[PBEsol] BaAg2Si2 (I4/mmm): C33 = 127.6 GPa, C44 = 54.94 GPa, ν (Hill average) = 0.267, isotropic aggregate VP = 4.574 km/s, polycrystalline shear wave velocity = 2.581 km/s, θD from the mean sound velocity = 310.5 K
[PBEsol] BeOsGe (I4mm): C33 = 470.5 GPa, C44 = 187.1 GPa, ν (Hill average) = 0.203, isotropic aggregate VP = 6.037 km/s, polycrystalline shear wave velocity = 3.686 km/s, θD from the mean sound velocity = 529.1 K
[PBEsol] WRh5Al4 (P4/mmm): C33 = 342.9 GPa, C44 = 146.0 GPa, ν (Hill average) = 0.269, isotropic aggregate VP = 6.346 km/s, polycrystalline shear wave velocity = 3.567 km/s, θD from the mean sound velocity = 498.0 K
[r2SCAN] SnGeSe4 (P-42c): C33 = 35.96 GPa, C44 = 20.59 GPa, ν (Hill average) = 0.302, isotropic aggregate VP = 2.817 km/s, polycrystalline shear wave velocity = 1.500 km/s, θD from the mean sound velocity = 161.5 K
[PBEsol] KHBr2 (P63/mmc): C33 = 20.64 GPa, C44 = 1.08 GPa, ν (Hill average) = 0.416, isotropic aggregate VP = 2.323 km/s, polycrystalline shear wave velocity = 0.879 km/s, θD from the mean sound velocity = 90.07 K
[HSE06] ZrCuGe (P6_3/mmc): C33 = 167.4 GPa, C44 = 97.01 GPa, ν (Hill average) = 0.258, isotropic aggregate VP = 5.659 km/s, polycrystalline shear wave velocity = 3.234 km/s, θD from the mean sound velocity = 422.1 K
[PBEsol] Y2Pt3Si (R-3m): C33 = 298.1 GPa, C44 = 55.93 GPa, direction-averaged ωp = 4.569 eV, ħω_p,ab = 3.480 eV, bare c-axis plasma frequency ωp,c = 6.197 eV, orientationally averaged ρλ figure of merit = 15.72 10⁻¹⁶ Ω m²
[rVV10] PtZrSe3Te (P3m1): C33 = 38.27 GPa, C44 = 17.27 GPa, ν (Hill average) = 0.247
[PBEsol] MgLaPt2Zn2 (P-3m1): C33 = 137.8 GPa, C44 = 33.44 GPa, ν (Hill average) = 0.344, isotropic aggregate VP = 3.901 km/s, polycrystalline shear wave velocity = 1.905 km/s, θD from the mean sound velocity = 239.7 K
[PBEsol] Ti3Nb3Au2 (R32): C33 = 267.6 GPa, C44 = 100.2 GPa, ν (Hill average) = 0.295, isotropic aggregate VP = 5.377 km/s, polycrystalline shear wave velocity = 2.901 km/s, θD from the mean sound velocity = 377.5 K
[PBEsol] MgLaNi2Zn2 (P-3m1): C33 = 125.3 GPa, C44 = 32.01 GPa, ν (Hill average) = 0.326, isotropic aggregate VP = 4.482 km/s, polycrystalline shear wave velocity = 2.276 km/s, θD from the mean sound velocity = 294.3 K
[PBEsol] Rb5AuO2Te (P4/mmm): C33 = 53.42 GPa, C44 = 6.65 GPa, ν (Hill average) = 0.302, isotropic aggregate VP = 2.864 km/s, polycrystalline shear wave velocity = 1.524 km/s, θD from the mean sound velocity = 157.9 K
[PBEsol] BaRhZn2 (R-3m): C33 = 86.92 GPa, C44 = 9.80 GPa, direction-averaged ωp = 4.232 eV, ħω_p,ab = 4.939 eV, bare c-axis plasma frequency ωp,c = 2.224 eV, orientationally averaged ρλ figure of merit = 16.49 10⁻¹⁶ Ω m²
[PBEsol] CaAg3Ge (P4mm): C33 = 116.0 GPa, C44 = 29.61 GPa, direction-averaged ωp = 5.088 eV, ħω_p,ab = 5.158 eV, bare c-axis plasma frequency ωp,c = 4.945 eV, orientationally averaged ρλ figure of merit = 13.79 10⁻¹⁶ Ω m²
[PBEsol] Sr2ZnAl7 (P-4m2): C33 = 129.7 GPa, C44 = 38.57 GPa, ν (Hill average) = 0.238, isotropic aggregate VP = 5.652 km/s, polycrystalline shear wave velocity = 3.314 km/s, θD from the mean sound velocity = 394.3 K
[PBEsol] Hf3TiCN3 (P4/mmm): C33 = 552.4 GPa, C44 = 147.8 GPa, ν (Hill average) = 0.227, isotropic aggregate VP = 6.575 km/s, polycrystalline shear wave velocity = 3.908 km/s, θD from the mean sound velocity = 576.9 K
[PBEsol] strontia (SrO) (P6_3/mmc): C33 = 163.7 GPa, C44 = 44.18 GPa, ν (Hill average) = 0.347; vs observed: SrO (cubic, Fm-3m): Poisson's ratio = 0.21 (293 K, polycrystal average from single-crystal data)
[PBEsol] LaFeAl4Ge2 (R-3m): C33 = 152.8 GPa, C44 = 55.15 GPa, ν (Hill average) = 0.274, isotropic aggregate VP = 5.614 km/s, polycrystalline shear wave velocity = 3.135 km/s, θD from the mean sound velocity = 388.3 K
[HSE06] Zr3Au2In (P4/mmm): C33 = 186.2 GPa, C44 = 75.48 GPa, ν (Hill average) = 0.363, isotropic aggregate VP = 4.013 km/s, polycrystalline shear wave velocity = 1.860 km/s, θD from the mean sound velocity = 228.6 K
[PBEsol] Mg2ZrCu4Ge (P4/mmm): C33 = 147.7 GPa, C44 = 65.18 GPa, ν (Hill average) = 0.286, isotropic aggregate VP = 5.066 km/s, polycrystalline shear wave velocity = 2.775 km/s, θD from the mean sound velocity = 373.0 K
[PBEsol] TiNbAu (P4/nmm): C33 = 248.3 GPa, C44 = 53.96 GPa, direction-averaged ωp = 4.771 eV, ħω_p,ab = 5.205 eV, bare c-axis plasma frequency ωp,c = 3.755 eV, orientationally averaged ρλ figure of merit = 9.039 10⁻¹⁶ Ω m²
[PBEsol] Nb6WPt (I4/mmm): C33 = 318.6 GPa, C44 = 74.34 GPa, ν (Hill average) = 0.350, isotropic aggregate VP = 5.208 km/s, polycrystalline shear wave velocity = 2.501 km/s, θD from the mean sound velocity = 325.9 K
[PBEsol] Ca4P2O (I4/mmm): C33 = 129.8 GPa, C44 = 40.89 GPa, ν (Hill average) = 0.215, isotropic aggregate VP = 6.942 km/s, polycrystalline shear wave velocity = 4.182 km/s, θD from the mean sound velocity = 497.7 K
[HSE03] NiCo2Si2 (P3m1): C33 = 449.2 GPa, C44 = 69.47 GPa, ν (Hill average) = 0.319, isotropic aggregate VP = 7.048 km/s, polycrystalline shear wave velocity = 3.636 km/s, θD from the mean sound velocity = 537.8 K
[rVV10] TaMoS3Te (P3m1): C33 = 61.96 GPa, C44 = 9.03 GPa, ν (Hill average) = 0.280
[SG4] LiSr2AgO4 (P4/mmm): C33 = 163.2 GPa, C44 = 38.24 GPa, ν (Hill average) = 0.271, isotropic aggregate VP = 5.454 km/s, polycrystalline shear wave velocity = 3.056 km/s, θD from the mean sound velocity = 423.4 K
[rVV10] ZnSb2S (R3m): C33 = 33.21 GPa, C44 = 8.06 GPa, ν (Hill average) = 0.296
[SOGGA11] LiAg2SbS4 (I-4): C33 = 40.47 GPa, C44 = 17.13 GPa, ν (Hill average) = 0.277, isotropic aggregate VP = 3.472 km/s, polycrystalline shear wave velocity = 1.927 km/s, θD from the mean sound velocity = 216.5 K
[rVV10] Zr3S2Se3Te (P3m1): C33 = 43.73 GPa, C44 = 10.52 GPa, ν (Hill average) = 0.246
[rVV10] NbWS3Se (P3m1): C33 = 61.65 GPa, C44 = 9.59 GPa, ν (Hill average) = 0.274
[PBEsol] Ba2Sc2O5 (P4/mmm): C33 = 161.5 GPa, C44 = 51.96 GPa, ν (Hill average) = 0.321
[PBEsol] ZrNbAs (I4/mmm): C33 = 315.8 GPa, C44 = 67.19 GPa, ν (Hill average) = 0.337